Computed values

Calculations on rhombohedral Mg2PtTe (magnesium platinum telluride) (No. 166) with r2SCAN meta-GGA yield a bulk modulus K of 64 GPa.

With r2SCAN meta-GGA, we obtain for Rb3AuO (Pnma) a crystallographic density Dx of 4.82 g/cc, an energy relative to the most stable decomposition products of -5 meV/atom and an atomization energy per atom of 2.47 eV per atom.

With r2SCAN meta-GGA, we obtain for Cu4ZnO3 (P1) a V/N of 12.5 A^3/atom.

With r2SCAN meta-GGA, we obtain for monoclinic YAl3S6 (yttrium aluminum sulfide) (No. 15) a V/N of 20.4 A^3/atom.

With r2SCAN+U, we obtain for tetragonal MnFeO(PO4) (No. 91) a formation energy of -2.18 eV per atom.

With r2SCAN+rVV10, we obtain for rhombohedral BiPtO4 (bismuth platinum oxide) (No. 166) a formation energy of -0.64 eV per atom.

With r2SCAN+rVV10, we obtain for tetragonal intermetallic MgPdBi2 (No. 139) a crystallographic density Dx of 9.55 g/cc, an energy relative to the most stable decomposition products of 123 meV/atom, an atomization energy per atom of 3.08 eV per atom and a DOS at the Fermi level of 0.40 per eV per atom.

With r2SCAN+rVV10, we obtain for orthorhombic AgRuO(PO4) (No. 52) a V/N of 12.7 A^3/atom.

With r2SCAN+rVV10, we obtain for Bi4As2S3 (P-3m1) a V/N of 27.1 A^3/atom.

With r2SCAN+rVV10, we obtain for MgPNS2 (P21/c) a crystallographic density Dx of 2.46 g/cc, an energy relative to the most stable decomposition products of 96 meV/atom and an atomization energy per atom of 4.14 eV per atom.

Calculations on a (211) slab of antifluorite Rb2O with r2SCAN meta-GGA yield a specific surface energy of 0.30 J/m².

Calculations on hexagonal Nb3Mn3GeSiB (No. 174) with r2SCAN meta-GGA yield a V/N of 13.8 A^3/atom.